Calculated properties

Within Boltzmann equation in PET-MAD (on a structure that the potential relaxed and DFT didn't), Ba$_2$HgO$_3$ [R-3m] (temperature: 300) is found to have a MLIP-BTE mean free path Λ$_{50}$ at 50% thermal conductivity accumulation at 300 K of 13.5 nm.